DFT results

Calculations on rhombohedral Cu3PtSr2 (space group R-3m, #166) with HSE06 yield a calculated band gap of 0.00 eV.

With vdW-DF-cx, we obtain for monoclinic GaIn5AsPSb4 (space group Cm, #8) ([100] axis strained uniaxially by +1%) a calculated band gap of 0.00 eV.

Calculations on Ti3Mo5 (space group P-4m2) with HSE06 yield a calculated band gap of 0.00 eV.

With r2SCAN+SOC, we obtain for tetragonal V3HfP2 (space group I4mm, #107) ((110) in-plane biaxial strain of +0.75%) a calculated band gap of 0.00 eV.

Measurements on SnSe (Pnma) find a band gap of 0.9 eV (indirect). Calculations on tetragonal tin(II) selenide (space group I4/m, #87) with HSE06 yield a calculated band gap of 1.08 eV.

With HSE12s, we obtain for tetragonal Ni2VSi2 (space group I4/mmm, #139) a calculated band gap of 0.00 eV.

With HISS, we obtain for tetragonal Al2Mg2Sr (space group I4/mmm, #139) a calculated band gap of 0.00 eV.

With M06-SX, we obtain for 2H delafossite CuInO2 a calculated band gap of 2.14 eV.

Calculations on cubic GaZnRhIr (space group F-43m, #216) ((110) in-plane biaxial strain of +3%) with HSE06 yield a calculated band gap of 0.00 eV.

Calculations on tetragonal Sr2GeAl7 (space group P-4m2, #115) with HSE12 yield a calculated band gap of 0.00 eV.

With SG4, we obtain for SiSSe (space group Ima2) (at 6 GPa) a calculated band gap of 1.64 eV.

Calculations on trigonal Zr2TaS6 (space group P-3m1, #164) with HISS+SOC yield a calculated band gap of 0.00 eV.

With HSE06, we obtain for rhombohedral TaCu3S3Te (space group R3m, #160) (sheared by +1.12% between the [0001] and [1-100] axes) a calculated band gap of 2.47 eV.

Calculations on K2NiF4-type barium orthostannate ((001) in-plane biaxial strain of -1.6%) with DD-RSH-CAM yield a calculated band gap of 5.89 eV.

Calculations on orthorhombic InPt2CdBa (space group F222, #22) with HSE06 yield a calculated band gap of 0.00 eV.

With GW (G₀W₀@PBEsol), we obtain for orthorhombic PbHfGe2O8 (space group Pmmm, #47) (using the HfSnGe2O8 cell parameters) a calculated band gap of 2.14 eV.